Calculated properties

one Na atom on free-standing graphene with a divacancy whose 4 rim atoms are alternately substituted by N and O (activated state for permeation through the membrane) was studied in r2SCAN+rVV10, where its shortest Na-C distance equals 2.61 Å and its deformation energy of the sheet equals 0.59 eV.